Crystal; Symmetry; Case; Method; Remark; Result
Rb2KAg3Sb2; No. 166; +2% (10-10) biaxial strain, out-of-plane dimension fixed; r2SCAN; doubtful; harmonic average of the effective mass of holes over crystal directions 0.739 m_e
Sr2BiSbO4BrCl; No. 6; under 2 GPa pressure; r2SCAN; -; harmonic average of the effective mass of holes over crystal directions 1.401 m_e
C6H10ClNPbS2; No. 2; -; rVV10; doubtful: it relaxed to a cell whose proportions differ from the given one's by over 8%; "harmonic average of the effective mass of holes over crystal directions 2.511 m_e; Voigt–Reuss–Hill shear modulus 6.23 GPa; Hill Young's modulus E_H 16.13 GPa; Poisson's ratio (Voigt–Reuss–Hill average) 0.295; isotropic aggregate V_P 2.798 km s⁻¹"
C18H14O2S2; No. 2; -; r2SCAN+D3(BJ); doubtful; harmonic average of the effective mass of holes over crystal directions 1.522 m_e
GaAl4BP6; No. 8; uniaxially strained by +3% along [010]; r2SCAN; -; "harmonic average of the effective mass of holes over crystal directions 0.444 m_e; E_strain 7.433 meV/atom; uniaxial normal stress (compression negative) 4.149 GPa"
M'-type lutetium tantalate; -; +1.5% (010) biaxial strain, out-of-plane dimension fixed; r2SCAN; -; "harmonic average of the effective mass of holes over crystal directions 1.416 m_e; median optical transition energy 9.107 eV; E_strain 6.719 meV/atom; direction-averaged in-plane stress σ_ip (positive for tension) 6.577 GPa"
CrO (chromium monoxide); No. 131; -2.4% (001) biaxial strain, out-of-plane dimension fixed; TASK; -; "harmonic average of the effective mass of holes over crystal directions 2.724 m_e; max. atomic spin moment m_s 3.509 Bohr magnetons"
elpasolite cesium sodium scandium chloride; -; (001) biaxial strain, ε = -1%; rSCAN; doubtful; harmonic average of the effective mass of holes over crystal directions 1.648 m_e
Y2Se3 (yttrium sesquiselenide); No. 148; -; GLLB-SC; -; harmonic average of the effective mass of holes over crystal directions 0.557 m_e
γ-tellurium dioxide; -; -; mBJ; -; "harmonic average of the effective mass of holes over crystal directions 3.323 m_e; median optical transition energy 7.682 eV"
ordered Zr0.5Hf0.5S1.5Se0.5; No. 8; -; rev-vdW-DF2; -; harmonic average of the effective mass of holes over crystal directions 0.305 m_e
C5H5ClIAs; P21/m; at 2 GPa; PBEsol+D3(BJ); -; harmonic average of the effective mass of holes over crystal directions 2.407 m_e
C10H8Br2Cl2N2Pd; P-1; at 1 GPa; r2SCAN+D3(BJ); doubtful; harmonic average of the effective mass of holes over crystal directions 3.245 m_e
ordered Hf0.5Ti0.5MoO5; No. 2; uniaxially strained by +0.8% along [001]; PBEsol; doubtful; harmonic average of the effective mass of holes over crystal directions 0.648 m_e
ZrS2; P63mc; +1% biaxial strain in the (0001) plane; r2SCAN+D3(BJ); -; "harmonic average of the effective mass of holes over crystal directions 0.872 m_e; E_strain 2.219 meV/atom; direction-averaged in-plane stress σ_ip (positive for tension) 1.597 GPa"
ordered Cs0.5K0.5Te0.5Se0.5; No. 156; -; rSCAN; -; harmonic average of the effective mass of holes over crystal directions 1.848 m_e
RbSc2TlSe4; No. 187; -; PBEsol; -; harmonic average of the effective mass of holes over crystal directions 0.469 m_e
ordered InSe0.5S0.5; No. 187; (0001) biaxial strain, ε = +1%; rev-vdW-DF2; doubtful: the gap is so narrow that the bands may be inverted; harmonic average of the effective mass of holes over crystal directions 0.097 m_e
Na2InBiBr6; R3; -; r2SCAN; -; harmonic average of the effective mass of holes over crystal directions 0.899 m_e
C7H6ClNO2; No. 2; under 3 GPa pressure; LDA; -; harmonic average of the effective mass of holes over crystal directions 2.173 m_e
TeAsBr; No. 12; -; MGGAC; -; harmonic average of the effective mass of holes over crystal directions 0.711 m_e
Cs2KRbMg2Cd2Sb4; Fmm2; +2.4% uniaxial strain along [100], other dimensions held; TASK; -; harmonic average of the effective mass of holes over crystal directions 0.465 m_e
anatase-type stannic oxide; -; -; optB88-vdW; -; harmonic average of the effective mass of holes over crystal directions 4.685 m_e
NaGaS2; No. 122; -; PBEsol; -; "harmonic average of the effective mass of holes over crystal directions 0.618 m_e; Voigt–Reuss–Hill shear modulus 11.12 GPa; Hill Young's modulus E_H 30.24 GPa; C11 79.27 GPa; C12 29.79 GPa"
R-niobia; -; (010) biaxial strain, ε = +2%; TASK; doubtful; harmonic average of the effective mass of holes over crystal directions 2.073 m_e
Ba2GaTaO6; No. 225; -; PBEsol; doubtful; harmonic average of the effective mass of holes over crystal directions 1.259 m_e
Ta2NbVO10; Cm; -; SCAN; -; harmonic average of the effective mass of holes over crystal directions 2.809 m_e
BeMnS2; No. 122; under 1.5 GPa pressure; PBEsol; -; "harmonic average of the effective mass of holes over crystal directions 1.303 m_e; max. atomic spin moment m_s 3.879 Bohr magnetons; median optical transition energy 4.881 eV"
Au2CdSiS3Se; Cm; -; WC; -; harmonic average of the effective mass of holes over crystal directions 0.405 m_e
MgZn5O6; No. 21; (010) biaxial strain, ε = -0.8%; PBEsol; -; "harmonic average of the effective mass of holes over crystal directions 0.543 m_e; E_strain 0.588 meV/atom; direction-averaged in-plane stress σ_ip (positive for tension) -0.805 GPa"
Pb4Hf3O10; No. 139; -; LAK; -; harmonic average of the effective mass of holes over crystal directions 0.674 m_e
CaAs2O4; No. 139; -; TASK; -; harmonic average of the effective mass of holes over crystal directions 0.674 m_e